{"formula": "tetragonal ordered Hf0.5Zr0.5O2", "sg": "P-4m2, tetragonal", "case": "ε_biax = -1.2% in the (001) plane", "xc": "rev-vdW-DF2", "remark": "doubtful", "harmonic mean of the directional hole effective masses [mₑ]": 1.228}
{"formula": "triclinic BiAs7O12", "sg": "P1, triclinic", "xc": "HSE06+D3(BJ)", "remark": "doubtful", "harmonic mean of the directional hole effective masses [mₑ]": 2.140}
{"formula": "orthorhombic BaHfSe3", "sg": "Amm2, orthorhombic", "xc": "DFT (r2SCAN)", "harmonic mean of the directional hole effective masses [mₑ]": 0.483, "median energy of optical transitions [eV]": 3.579}
{"formula": "triclinic CaGaAlSe3Te", "sg": "P1, triclinic", "xc": "DFT (r2SCAN)", "harmonic mean of the directional hole effective masses [mₑ]": 0.787}
{"formula": "trigonal Pb2NiF6", "sg": "P-3m1, trigonal", "xc": "DFT (r2SCAN)", "remark": "doubtful", "harmonic mean of the directional hole effective masses [mₑ]": 6.958}
{"formula": "InB6Sb7", "sg": "R3", "xc": "revTPSS", "harmonic mean of the directional hole effective masses [mₑ]": 0.190}
{"formula": "monoclinic Mg2PbSnS4", "sg": "P2/m, monoclinic", "xc": "DFT (PBEsol)", "harmonic mean of the directional hole effective masses [mₑ]": 0.318}
{"formula": "orthorhombic Mg3TeSe2", "sg": "Immm, orthorhombic", "case": "ε_biax = -1% in the (010) plane", "xc": "DFT (r2SCAN)", "harmonic mean of the directional hole effective masses [mₑ]": 0.465, "E_strained − E_unstrained [meV/atom]": 1.861, "mean biaxial stress (tension positive) [GPa]": -1.343}
{"formula": "C6H16I2N2Pd", "sg": "C2/c", "case": "at 2 GPa", "xc": "rVV10", "remark": "doubtful", "harmonic mean of the directional hole effective masses [mₑ]": 1.790}
{"formula": "monoclinic Cd4HgSTe4", "sg": "Cm, monoclinic", "xc": "SOGGA11", "harmonic mean of the directional hole effective masses [mₑ]": 0.303}
{"formula": "cubic YOH", "sg": "F-43m, cubic", "xc": "PBEsol+U+SOC", "harmonic mean of the directional hole effective masses [mₑ]": 1.716}
{"formula": "monoclinic germanium dioxide", "sg": "C2/m, monoclinic", "case": "+0.5% [001] uniaxial strain", "xc": "hybrid DFT (HSE06)", "remark": "doubtful", "harmonic mean of the directional hole effective masses [mₑ]": 3.339}
{"formula": "rhombohedral BaSrHf2O6", "sg": "R3m, rhombohedral", "case": "in the unit cell of BaSrTi2O6", "xc": "BEEF-vdW", "remark": "doubtful", "harmonic mean of the directional hole effective masses [mₑ]": 1.219}
{"formula": "monoclinic Li5SbO5", "sg": "C2/m, monoclinic", "xc": "DFT (PBEsol)", "remark": "doubtful", "harmonic mean of the directional hole effective masses [mₑ]": 1.395}
{"formula": "C28H12F4N4O2S2", "sg": "P-1", "case": "at 3 GPa", "xc": "HSE06+D3(BJ)", "remark": "doubtful", "harmonic mean of the directional hole effective masses [mₑ]": 0.962}
{"formula": "rhombohedral RbBrF2", "sg": "R-3m, rhombohedral", "xc": "AM05", "harmonic mean of the directional hole effective masses [mₑ]": 3.087, "C11 [GPa]": 17.83, "C12 [GPa]": 8.63, "C13 [GPa]": 10.33, "C33 [GPa]": 21.69}
{"formula": "monoclinic Mg2Pb5S5Se2", "sg": "Cm, monoclinic", "xc": "DFT (r2SCAN)", "harmonic mean of the directional hole effective masses [mₑ]": 0.279}
{"formula": "monoclinic barium zirconate", "sg": "P2_1/m, monoclinic", "xc": "GLLB-SC", "remark": "doubtful", "harmonic mean of the directional hole effective masses [mₑ]": 9.012}
{"formula": "GeTi4C4Sn", "sg": "I-4", "xc": "MGGAC", "remark": "doubtful", "harmonic mean of the directional hole effective masses [mₑ]": 0.860}
{"formula": "monoclinic Y2InGaAl3P7", "sg": "Cm, monoclinic", "xc": "DFT (r2SCAN)", "harmonic mean of the directional hole effective masses [mₑ]": 0.976}
{"formula": "rhombohedral Ba2AuP", "sg": "R3m, rhombohedral", "xc": "hybrid DFT (HSE06)", "remark": "doubtful", "harmonic mean of the directional hole effective masses [mₑ]": 2.249}
{"formula": "C20H16", "sg": "P-1", "xc": "HISS", "remark": "doubtful", "harmonic mean of the directional hole effective masses [mₑ]": 2.895}
{"formula": "AuAlGeSe4", "sg": "I-4", "xc": "hybrid DFT (HSE06)", "remark": "doubtful", "harmonic mean of the directional hole effective masses [mₑ]": 1.282}
{"formula": "orthorhombic Pb2Zn2S3Te", "sg": "Amm2, orthorhombic", "xc": "SG4", "remark": "doubtful: the gap is so narrow that the bands may be inverted", "harmonic mean of the directional hole effective masses [mₑ]": 0.485}